According to r²SCAN+rVV10, the etch step (*N)3Si(NH2) + HF(g) + HF(g) → (*N)2SiF(NH2) + *NH + HF(g) (HF breaking the Si-N back bond, with a second HF as the proton's relay) on β-phase Si3N4 (10-10) surface functionalized with NH2 at 4.5 groups/nm² and NH at 4.5 groups/nm² (1.32 nm² surface cell) (remark: the saddle covers only a later part of the step) has a theoretical gap of the thin slab with its surface states (at the transition state) of 4.12 eV. According to r²SCAN+rVV10 with HSE06 band edges, the Cu interstitial in 2H-WSe2 (dopant-favourable growth limit, μ_Cu − μ_Cu(elemental) = 0 eV) (remark: a lower state may be missing; not checked against measurements) has a formation energy with Fermi level at valence band top (charge +1) of 0.74 eV, a formation energy with Fermi level at valence band top (charge 0) of 2.12 eV and a formation energy with Fermi level in mid gap of 1.49 eV. At the r²SCAN-D4//ωB97X-D3(BJ) level, the electron-impact fragmentation of MoF3 gas into the cation MoF2⁺ and the atomic anion F⁻ (remark: not checked against measurements) shows a thermochemical threshold energy at 0 K of 11.08 eV. At the RPBE + harmonic transition-state theory on rescaled r²SCAN geometries and vibrations level, interstitial B diffusion in TiSi2 (#70) (a < b < c setting, along [010], where transport is fastest, in 1 bar B2H6 + 1 bar H2, extrapolated from the dilute limit with compound formation ignored) (remark: not checked against measurements; beyond the dilute limit, so only a formal value) shows a log10 of the permeability in atoms/(m s) (400 °C) of 11.4 and a log10 of the permeability in atoms/(m s) (800 °C) of 17.7. At the r²SCAN-D4//PBE0-D3(BJ) level, the gas-phase reaction ZrF3Cl → ZrF3 + Cl (remark: not checked against measurements) shows a bond dissociation enthalpy at 298 K of 497.8 kJ/mol. At the PBE0-D3(BJ)/SMD//B3LYP-D4 with no outer waters level, the aqueous conversion of [Cu(C2H5O7P2)(OH)(H2O)2]²⁻ (square pyramidal, doublet, ligand bound by 2 phosphoryl O, protonated at alcohol O and phosphoryl O) to [Cu(C2H5O7P2)(OH)(H2O)]²⁻ (seesaw, doublet, ligand bound by 2 phosphoryl O, protonated at alcohol O and phosphoryl O) (balanced by liquid water; ligand, in any protonation state: 1-hydroxyethane-1,1-diphosphonate) (remark: not checked against measurements) shows a standard Gibbs energy change at 25 °C of 2.1 kJ/mol. According to GGA-PBEsol, Y-Nb co-doped m-HfO2 (P21/c), 12.5 cat% Y and 12.5 cat% Nb (unstressed, disorder represented by a single Hf24Y4Nb4O64 quasirandom cell) has a mean static permittivity (at fixed strain) of 20.1, a lowest principal static permittivity (at fixed strain) of 16.2, a middle principal static permittivity (at fixed strain) of 20.8 and a highest principal static permittivity (at fixed strain) of 23.3. At the r²SCAN level, an O atom (bonded to 2 Ga and 1 Zn at 1.81 to 1.93 Å) in non-crystalline Ga-Zn oxide of metal composition Ga:Zn = 2:1 (melt-quench model no. 1, without defects) (remark: such values missed their lab check; a learned potential made the glass) shows a quadrupole coupling C_Q of ¹⁷O of 5.25 MHz and a field-gradient asymmetry η of 0.45. According to LAK on r²SCAN geometries, a Ga atom (neighbours O at 1.90, 2.01, 2.01, 2.05 and 2.18 Å; H at 1.73 Å; nearest metal Ga at 2.96 Å; 1.73 Å from the defect) at an O vacancy holding one H (charge 0; as H on metal; the missing O was bonded to 3 Ga; nearest metals Ga at 2.2 Å, Ga at 2.4 Å, Ga at 2.6 Å, Ga at 3.1 Å and Ga at 3.3 Å) in non-crystalline Ga2O3 (remark: not checked against measurements; a learned potential made the glass; the isotropic part lacks core polarization; this form is never the stable one in HSE06) has an isotropic ⁶⁹Ga hyperfine coupling of 38.0 MHz, a principal ⁶⁹Ga hyperfine value (smallest in size) of 35.5 MHz, a principal ⁶⁹Ga hyperfine value (middle in size) of 35.7 MHz and a principal ⁶⁹Ga hyperfine value (largest in size) of 42.9 MHz. At the ωB97X-D3(BJ) level, gaseous FeCp2⁻ (quartet, anion of: bis(cyclopentadienyl)iron) (remark: the ion is at best metastable) shows a zero-point energy of 4.462 eV. At the r²SCAN level, an O atom (bonded to 2 In and 1 Ga; 2.86 Å from the defect) at interstitial H (charge -1; as H on metal; nearest metals In at 1.8 Å, Ga at 2.7 Å, Zn at 2.9 Å, Ga at 2.9 Å and In at 2.9 Å) in amorphous InGaZnO4 (cooled at 3 K/ps) (remark: such values missed their lab check; a learned potential made the glass; usually not the lowest form at this charge; includes a lasting rearrangement of the glass) shows a quadrupole coupling C_Q of ¹⁷O of 5.12 MHz and a field-gradient asymmetry η of 0.52. At the r²SCAN level, a junction of two Si-terminated CaF2-type NiSi2(111) electrodes separated by a layer of C with an areal density of 8 atoms nm⁻² (sequence from the lowest layer up, close-packed rows parallel, top and bottom leads aligned) (remark: an idealized interface; a lower structure may exist) shows a mean Bader charge of the interlayer's C atoms of -1.27 e, a shortest C-Si distance of 1.81 Å and a shortest C-Ni distance of 1.88 Å. At the PBEsol on rescaled r²SCAN geometries level, Cu (#225) (remark: not checked against measurements) shows a bulk ballistic conductance per area at 300 K (along [1-10]) of 1.18 ×10¹⁵ S/m². According to transition-state theory on r²SCAN+rVV10 (no better than guessing on published processes), the initial uptake of dicarbonyl(methylcyclopentadienyl)(nitrosyl)molybdenum with no inhibitor on pristine Mo(110) against a β-Si3N4(0001) surface carrying 6.0 OH and 6.0 NH groups per nm² (precursor partial pressure 10 Pa) (remark: this method missed its lab check on sticking probabilities; first steps on ideal surfaces, not a film's selectivity; the slab has a lower form; this approach missed its lab check on selectivity; uptake on Mo(110) may be too high; uptake on hydroxylated Si3N4 may be too high) has a log10 of the uptake rate on Mo(110) over that on hydroxylated Si3N4 (150 °C) of 14.4, a log10 of the uptake rate on Mo(110) over that on hydroxylated Si3N4 (250 °C) of 12.8 and a log10 of the uptake rate on Mo(110) over that on hydroxylated Si3N4 (350 °C) of 11.7. According to HSE06 ΔSCF on r²SCAN+rVV10 geometries, a C atom (in C8H14HfNO; bonded to 3 H and O) of the adsorbed product of the step O-Hf(C5H5)(NMe2)2* + MeOH → O-Hf(C5H5)(NMe2)(OMe)* + HNMe2 (earlier: HfCp(NMe2)3 binds at O-H and loses NMe2 as HNMe2) on hydroxylated α-cristobalite SiO2(101) (single silanols, 4.9 OH/nm²) (adsorbate coverage of 0.61 per nm²) (remark: its lab check passed, but had no case like this; the product may have lower forms) has a core-level C 1s binding energy (from the vacuum level of the adsorbate-free surface, calibrated to one measured line) of 292.00 eV. At the HSE06 (partly with r²SCAN force constants) + T-matrix and Boltzmann transport level, Br on C's site in C (Fd-3m) (charge +1, no free-carrier scattering, 1e20 defects/cm³) (remark: the same calculation in r2SCAN missed its lab check on dopants that give free carriers; from a small supercell, whose images affect the defect strongly; the force constants are rough) shows a lattice thermal conductivity at 300 K (free paths limited by boundaries to 20 nm) of 59.4 W/(m K), a lattice thermal conductivity at 300 K (free paths limited by boundaries to 100 nm) of 142 W/(m K) and a lattice thermal conductivity at 300 K (free paths limited by boundaries to 1000 nm) of 234 W/(m K). According to ωB97M-V/SMD//B3LYP-D4, the first intermediate in the aqueous cleavage of the Si-O bond of Si(OSiH3)2(NH2)-OSiH3 (a cluster model of silicon oxynitride) by HF2⁻ (3 further explicit waters, etchant at 1 mol/L, associative path; at this point: adduct) has a Si-O Wiberg bond order (bond to the leaving group) of 0.67, an intrinsic atomic orbital charge on the central Si of 1.88 e, an intrinsic atomic orbital charge on the leaving O of -1.01 e and a Si-F Wiberg bond order (new bond) of 0.47. According to transition-state theory on HSE06-D3(BJ)//r²SCAN+rVV10, the reaction SnCl4 → SnCl3* + Cl* on Si(100)-(2×1), with one H on each dimer atom (1.18 nm² cell, gas at 10 Pa) (remark: r2SCAN+rVV10 missed its lab check on sticking probabilities; with estimated vibrations) has a log10 of the rate constant of the reaction from the adsorbed state in s⁻¹ (250 °C) of -4.9. According to harmonic transition-state theory on optB88-vdW//rev-vdW-DF2, the reaction CH3CNHCH2* → CH3CNCH2* + H* on Ni/Si-terminated NiSi(111) (remark: the same calculation in rev-vdW-DF2 missed its lab check on barriers) has a log10 of the forward rate constant in s⁻¹ (200 °C) of 1.9, a log10 of the forward rate constant in s⁻¹ (300 °C) of 3.7, a log10 of the forward rate constant in s⁻¹ (400 °C) of 4.9 and a log10 of the backward rate constant in s⁻¹ (300 °C, per site at unit coverages) of -0.2. At the r²SCAN on HSE06 geometries level, an Al self-interstitial in alpha-Al2O3 (charge 0, spin 1/2, about C3 symmetry, nucleus: Al with 3 O at 1.80 Å and 1 Al at 2.24 Å, part of the defect, 2.42 Å from the atom with the most spin) (remark: the state is in doubt; the isotropic part lacks core polarization) shows an isotropic ²⁷Al hyperfine coupling a of 389 MHz and an axial ²⁷Al hyperfine coupling b (A∥ = a + 2b) of 44.3 MHz. At the optB88-vdW//rev-vdW-DF2 level, SiH2Cl adsorbed on Si-terminated tetragonal MoSi2(112) precovered with 14.5 F per nm² (1.24 nm² cell) (remark: the same calculation in rev-vdW-DF2 missed its lab check on clean surfaces; the surface itself rearranges; the layer rearranges into a higher form than its reference, and a lower one may exist; the layer has a lower arrangement that the search missed; may include a further rebuilding of the surface) shows a formation energy (against SiH4(g), HCl(g) and H2(g)) of -1.00 eV. According to PBE0-D3(BJ), the gas-phase reaction RuCpEt(CO)2 + NH3 → RuEt(NH2)(CO)2 + CpH (remark: not checked against measurements) has a reaction enthalpy at 298 K of 196.4 kJ/mol and a reaction entropy at 298 K and 1 bar of 34 J/(mol K). According to ωB97M-V//ωB97X-D3(BJ), gaseous Ir(hfac)⁻ (anion of: (hexafluoroacetylacetonato)iridium) (remark: spin-contaminated) has a ground-state spin multiplicity of 2. According to r²SCAN+rVV10, 4H-SiC(0001), with one H on each top Si atom, after replacing 6.1 H per nm² by F (0.98 nm² cell) (remark: on the hexagonally stacked one of this polytype's two terraces) has a mean Bader charge (added F bonded to 1 Si) of -0.87 e and a mean F-Si bond length (added F bonded to 1 Si) of 1.595 Å.